| Crystal | Space group | System | Theory | Result |
|---|---|---|---|---|
| Cd₄HgTe₅ | R3m | - | PET-MAD-S 1.6 (machine-learned potential) | cell volume per atom 35 Å³/atom |
| Mg2Zn3O5 | Imm2 | -4.5% biaxial strain in the (001) plane, other dimensions held | BLYP | electron band mass 0.28 m_e |